gaseous Ir(acac), name: (acetylacetonato)iridium by binary-encounter-Bethe (BEB) theory on G0W0 levels//ωB97X-D3(BJ) (remark: not checked against measurements) → maximum total electron-impact ionization cross section 25.6 Å², peak position of the electron-impact ionization cross section 72 eV
gaseous In(EtCp)Me2, name: (ethylcyclopentadienyl)dimethylindium by binary-encounter-Bethe (BEB) theory on G0W0 levels//ωB97X-D3(BJ) (remark: this method missed its lab check) → maximum total electron-impact ionization cross section 29.9 Å²
gaseous Se(CF3)2, name: bis(trifluoromethyl)selenium by binary-encounter-Bethe (BEB) theory on Hartree-Fock orbitals with an ωB97M-V threshold (remark: this method missed its lab check) → maximum total electron-impact ionization cross section 11.2 Å²